## F-modified (100) Si (2×1 reconstruction, starting termination of 1 OH + 1 H per dimer, OH on one side of the row only, 0.8 F-for-OH substitutions per nm²), recoil ejection of F from the surface, F coordinated to 1 Si of the surface, topmost atom 0.59 Å higher, F kicked straight out along the normal, lateral cell area 1.18 nm², 0 K
r2SCAN+rVV10 on r2SCAN geometries results
remark: the same calculation in r2SCAN missed its lab check on differences between elements' cohesive energies
vertical dissociation energy for removing a neutral fluorine atom at fixed geometry: 5.87 eV